First-principles data

When Zr-site Na in 1T-ZrTe₂ (P-3m1) (on 1 of 9 sublattice sites) is calculated with HISS, the density of states within about 0.4 eV of the Fermi level is 0.281 states/eV per atom.
When Fe₂SSe (P4mm) is calculated with r2SCAN+D3(BJ), the density of states within about 0.4 eV of the Fermi level is 0.628 states/eV per atom.
When Sb substituting for Sn (site 2 of 2) in AgCu5Sn2 (Pmm2) (25% Sb) is calculated with GGA-PBEsol, the density of states within about 0.4 eV of the Fermi level is 0.244 states/eV per atom.
We ran r2SCAN+SOC on C-site P (site 4 of 6) in Ta₄NbV₃C₈ (Pmm2) (on 1 of 16 sublattice sites) and found that its density of states within about 0.4 eV of the Fermi level is 0.394 states/eV per atom.